{"formula": "BiLi4Se2I3", "sg": "R3m, rhombohedral", "xc": "r2SCAN+D4", "net magnetic moment μ [Bohr magnetons per atom]": 0.00}
{"formula": "Co2BaOS2", "sg": "Pmmn, orthorhombic", "xc": "r²SCAN", "D_calc [g/cm³]": 4.57, "signed distance to the hull of all other phases (positive above) [meV/atom]": 4, "E_coh [eV/atom]": 4.76}
{"formula": "intermetallic Ni2PtZnAl2", "sg": "P-3m1, trigonal", "xc": "r²SCAN", "D_calc [g/cm³]": 9.46, "signed distance to the hull of all other phases (positive above) [meV/atom]": 32, "E_coh [eV/atom]": 4.59, "density of states at the Fermi level [per eV per atom]": 0.45}
{"formula": "cesium calcium antimonide (CsCaSb)", "sg": "P4/nmm, tetragonal", "xc": "r2SCAN+rVV10", "net magnetic moment μ [Bohr magnetons per atom]": 0.00}
{"formula": "MgBa2TeO6", "sg": "Fm-3m, cubic", "xc": "r2SCANh", "theoretical direct band gap [eV]": 3.95, "D_calc [g/cm³]": 6.50}
{"formula": "V2Cs2HBr5", "sg": "Ama2, orthorhombic", "xc": "r²SCAN", "atomic volume [Å3/atom]": 30.8}
{"formula": "manganese vanadium oxide (Mn2V3O5)", "sg": "Immm, orthorhombic", "xc": "r2SCAN+U", "atomic volume [Å3/atom]": 10.4}
{"formula": "yttrium magnesium beryllium silicide (Y3Mg3BeSi2)", "sg": "P-62m, hexagonal", "xc": "r²SCAN", "B_0 [GPa]": 71}
{"formula": "Mn3Co2Si3", "sg": "Pn-3m", "xc": "GGA-PBE", "theoretical band gap E_g [eV]": 0.00}
{"formula": "lutetium rhodium sulfide (LuRhS3)", "sg": "Pnma, orthorhombic", "xc": "r²SCAN", "atomic volume [Å3/atom]": 18.1}
{"formula": "SeOF2", "sg": "Ama2", "xc": "r²SCAN", "net magnetic moment μ [Bohr magnetons per atom]": 0.00}
{"formula": "yttrium thorium boride (YTh2B6)", "sg": "P6/mmm, hexagonal", "xc": "r²SCAN", "enthalpy of formation [eV/atom]": -0.53}